Task: estimate the r²SCAN + harmonic transition-state theory result for a regular Si-Si bond near the SiO2/strained-Si0.75Ge0.25(001) interface (lattice-matched in plane to Si) (1.5 Å into the Si0.75Ge0.25 from interface 1, total charge +1, reaction: Si-H-Si → Si-Si + H on a nearby anion) (remark: one path at one site in one model; only H's modes are counted; no tunnelling; not checked against measurements).
Answer: forward-rate isotope ratio, H over D, at T = 125 °C 2.2, forward-rate isotope ratio, H over D, at T = 400 °C 1.7, kinetic isotope effect on the reverse rate constant, k_H/k_D, at 125 °C 4.5 and kinetic isotope effect on the reverse rate constant, k_H/k_D, at 400 °C 2.6

Task: estimate the r²SCAN + harmonic transition-state theory result for a threefold-coordinated Ga atom with one dangling bond and three N neighbours, near the interface between SiO2 and the polar faces of GaN (0.7 Å into the GaN from interface 1, the Ga face, (0001), of GaN against SiO2, total charge 0, reaction: among the atoms of Ga-H + NH3, a step that breaks Ga-H and N-H and forms Ga-N and H-H) (remark: one path at one site in one model; a more direct path may be much lower; only H's modes are counted; no tunnelling; not checked against measurements).
Answer: forward-rate isotope ratio, H over D, at T = 125 °C 2.9, forward-rate isotope ratio, H over D, at T = 400 °C 2.0, kinetic isotope effect on the reverse rate constant, k_H/k_D, at 125 °C 1.5 and kinetic isotope effect on the reverse rate constant, k_H/k_D, at 400 °C 1.6

Task: estimate the r²SCAN+rVV10 + harmonic transition-state theory result for an O vacancy near the interface of an amorphous SiO2 layer on a MoS2 monolayer (4.5 Å into the amorphous SiO2 from interface 1, total charge +1, reaction: Si-H-Si → Si-Si + H on a nearby anion) (remark: one path at one site in one model; only H's modes are counted; no tunnelling; not checked against measurements).
Answer: forward-rate isotope ratio, H over D, at T = 125 °C 2.1 and forward-rate isotope ratio, H over D, at T = 400 °C 1.7

Task: estimate the r²SCAN + harmonic transition-state theory result for the oxygen vacancy near the interface between Al2O3 and In-terminated InP(001) (0.1 Å into the amorphous Al2O3 from interface 1, the upper cation-terminated (001) face of InP against Al2O3, total charge 0, reaction: the O vacancy + H2 → 2 H on its cations) (remark: one path at one site in one model; only H's modes are counted; no tunnelling; not checked against measurements).
Answer: forward-rate isotope ratio, H over D, at T = 125 °C 3.4 and forward-rate isotope ratio, H over D, at T = 400 °C 2.5